Calculated properties

DFT (r2SCAN) gives Fe3B2 (P4/mbm, tetragonal) (remark: metallic, and in good metals electrons carry most of the heat) a bulk over shear modulus of 1.47, a longitudinal sound speed of 7.91 km/s, a transverse sound speed of 4.73 km/s, a mean sound speed of 5.23 km/s, a Debye temperature of 753 K and a minimum lattice thermal conductivity of 2.3 W/(m K). DFT (r2SCAN) predicts that W3GaAl3Ge2 (C2, monoclinic) (remark: metallic, and in good metals electrons carry most of the heat) has a bulk over shear modulus of 1.62, a longitudinal sound speed of 5.69 km/s, a transverse sound speed of 3.31 km/s, a mean sound speed of 3.67 km/s, a Debye temperature of 444 K and a minimum lattice thermal conductivity of 1.1 W/(m K). DFT (r2SCAN) predicts that HfTi2Zn9 (R-3m, rhombohedral) (remark: metallic, and in good metals electrons carry most of the heat) has a bulk over shear modulus of 1.68, a longitudinal sound speed of 5.14 km/s, a transverse sound speed of 2.97 km/s, a mean sound speed of 3.29 km/s, a Debye temperature of 398 K and a minimum lattice thermal conductivity of 1.0 W/(m K). DFT (r2SCAN) gives Sc3Mn4Ge4 (Immm, orthorhombic) (remark: metallic, and in good metals electrons carry most of the heat) a bulk over shear modulus of 1.59, a longitudinal sound speed of 5.43 km/s, a transverse sound speed of 3.17 km/s, a mean sound speed of 3.52 km/s, a Debye temperature of 407 K and a minimum lattice thermal conductivity of 0.99 W/(m K). r²SCAN+rVV10 gives CuPd2Te6 (P-31m) (remark: metallic, and in good metals electrons carry most of the heat) a bulk over shear modulus of 2.64, a longitudinal sound speed of 3.56 km/s, a transverse sound speed of 1.78 km/s, a mean sound speed of 2.00 km/s, a Debye temperature of 206 K and a minimum lattice thermal conductivity of 0.48 W/(m K). DFT (r2SCAN) predicts that Zr2TiAgC (P4/mmm, tetragonal) (remark: metallic, and in good metals electrons carry most of the heat) has a bulk over shear modulus of 1.55, a longitudinal sound speed of 6.41 km/s, a transverse sound speed of 3.78 km/s, a mean sound speed of 4.19 km/s, a Debye temperature of 482 K and a minimum lattice thermal conductivity of 1.2 W/(m K). DFT (r2SCAN) predicts that Cs2TlZn3F12 (R-3m) (remark: metallic, and in good metals electrons carry most of the heat) has a bulk over shear modulus of 2.03, a longitudinal sound speed of 4.08 km/s, a transverse sound speed of 2.22 km/s, a mean sound speed of 2.48 km/s, a Debye temperature of 291 K and a minimum lattice thermal conductivity of 0.74 W/(m K). DFT (r2SCAN) gives Sr2Au6Ge3 (P-62m, hexagonal) (remark: metallic, and in good metals electrons carry most of the heat) a bulk over shear modulus of 4.56, a longitudinal sound speed of 2.96 km/s, a transverse sound speed of 1.22 km/s, a mean sound speed of 1.38 km/s, a Debye temperature of 147 K and a minimum lattice thermal conductivity of 0.38 W/(m K).